Crystal; Space group; Theory; Distance from tungsten to the closest atom in its first coordination shell [Å]; Longest W–X distance (X = first-shell neighbor) [Å]
monoclinic WO₃; P2₁/c, no. 14; GGA-PBEsol; 1.785; 2.103
monoclinic W₂S₃Se; Cm, no. 8; r2SCAN+D3(BJ); 2.399; 2.529
wolframite-type MgWO₄; P2/c, no. 13; HSE06; 1.789; 2.125
W3Mo2Ru3; Pm; r²SCAN; 2.599; 3.411
monoclinic Sr₂LaWO₆; C2/m, no. 12; r²SCAN; 1.968; 1.978